Formula  Case  Functional  Remark  Lower bound on log10[r(O/W)/r(SiO2)] at 150 °C  Lower bound on log10[r(O/W)/r(SiO2)] at 250 °C  Lower bound on log10[r(O/W)/r(SiO2)] at 350 °C  Upper limit of log10 of the uptake rate on O-covered W over that on SiO2 at 150 °C  Upper limit of log10 of the uptake rate on O-covered W over that on SiO2 at 250 °C  Upper limit of log10 of the uptake rate on O-covered W over that on SiO2 at 350 °C
W(110), with half a layer of O in threefold hollows (2×1) versus amorphous SiO2 with 4.1 OH per nm²  initial uptake of Mo(CO)6 with no inhibitor, precursor at 10 Pa  transition-state theory on r²SCAN+rVV10 (no better than guessing on published processes)  this method missed its lab check on sticking probabilities; first steps on ideal surfaces, not a film's selectivity; one patch of a glass that a learned potential made; the limits are for a further step that takes 1 s or no time; the slab has a lower form; this approach missed its lab check on selectivity  6.9  2.9  0.1  9.9  8.8  7.8